r2SCAN gives the (0001) Ba$_2$MnIr$_3$O$_{12}$ surface in No. 166 (terminated by a half-occupied layer of Mn over Ba) a workfunction of 4.1 eV.

r2SCAN gives the (110) surface of Hf3Si in Pm-3m (ending in HfSi over 2 Hf) a workfunction of 3.7 eV.

r2SCAN gives the (01$\bar{1}$2) HoAu$_3$Al$_7$ surface in No. 167 (terminated by Au over Al and Ho) a workfunction of 4.2 eV.

r2SCAN gives the (011) ScMg$_3$Au$_2$ surface in No. 26 (terminated by a half-occupied layer of Mg over Au and Mg) a workfunction of 3.5 eV.